Computed values

SevenNet-0+D3(BJ) (machine-learned potential) run on 1T-stannic selenide (space group P3̄m1), (0001) in-plane biaxial strain of -3% finished: strain energy Es = 14.49 meV atom⁻¹, half-trace of the in-plane stress tensor (compression negative) = -3.222 GPa
rev-vdW-DF2 run on Pb4SSeTe2 (space group C2/m), -1.5% uniaxial strain along [100] finished: strain energy Es = 0.968 meV atom⁻¹, uniaxial stress σ (positive in tension) = -0.635 GPa
BLYP run on Ti₂Nb₂VN₅ (space group I4mm), biaxially strained by +2% in the (100) plane, cell otherwise fixed (remark: doubtful) finished: strain energy Es = 14.24 meV atom⁻¹
PET-OMat-S (machine-learned potential) run on PtNi₂ (space group P2/m), (001) in-plane biaxial strain of +1% finished: strain energy Es = 3.061 meV atom⁻¹, half-trace of the in-plane stress tensor (compression negative) = 3.798 GPa
GGA-PBEsol run on MgScSe₂I (space group I4̄m2), [001]–[100] shear strain: +1.5% finished: strain energy Es = 0.219 meV atom⁻¹, tangential stress = 0.161 GPa
GGA-PBEsol run on sphalerite zinc monoselenide, uniaxial strain ∥ [111]: +2%, transverse dimensions constant finished: strain energy Es = 2.956 meV atom⁻¹, uniaxial stress σ (positive in tension) = 2.274 GPa
CHGNet 0.3.0 (machine-learned potential) run on MgZn₅Se₃Te₃ (space group P3m1), [112̄0]–[0001] shear strain: +3.38% finished: strain energy Es = 0.546 meV atom⁻¹, tangential stress = 0.221 GPa
PET-MAD-S 1.6 (machine-learned potential) run on HfZr3O8 (space group I-42m), -1% uniaxial strain along [110] finished: strain energy Es = 0.828 meV atom⁻¹, uniaxial stress σ (positive in tension) = -2.485 GPa
GGA-PBE run on rutile hafnium(IV) oxide (space group P4₂/mnm), (001) in-plane biaxial strain of +3% finished: strain energy Es = 23.83 meV atom⁻¹, half-trace of the in-plane stress tensor (compression negative) = 9.597 GPa
r²SCAN+D3(BJ)-ATM run on 1T-hafnium(IV) sulfide, +1% uniaxial deformation along [11̄00] finished: strain energy Es = 1.000 meV atom⁻¹, uniaxial stress σ (positive in tension) = 1.416 GPa
GGA-PBEsol run on Sr₂HfTiO₆ (space group P4/m), -0.5% uniaxial deformation along [001] finished: strain energy Es = 0.322 meV atom⁻¹, uniaxial stress σ (positive in tension) = -1.529 GPa
LDA run on Sc₂InN₃ (space group Immm), -1.2% uniaxial deformation along [100] finished: strain energy Es = 1.965 meV atom⁻¹, uniaxial stress σ (positive in tension) = -4.651 GPa
GFN1-xTB (tight binding) run on willemite-II trisilicon tetranitride (space group I4̄3d), (001) in-plane biaxial strain of +1% finished: strain energy Es = 1.947 meV atom⁻¹, half-trace of the in-plane stress tensor (compression negative) = 2.982 GPa
r²SCAN+rVV10 run on zinc hexafluorostannate (ZnSnF₆) (space group Pm), (100) in-plane biaxial strain of -3% finished: strain energy Es = 9.903 meV atom⁻¹, half-trace of the in-plane stress tensor (compression negative) = -3.947 GPa
PET-OMat-S (machine-learned potential) run on Mg₃CdTe₄ (space group P4̄3m), [001]–[110] shear strain: +2.25% finished: strain energy Es = 0.870 meV atom⁻¹, tangential stress = 0.362 GPa
SevenNet-0 (machine-learned potential) run on BaMnSb2 (space group I4/mmm), -1.5% uniaxial strain along [110] finished: strain energy Es = 1.063 meV atom⁻¹, uniaxial stress σ (positive in tension) = -0.733 GPa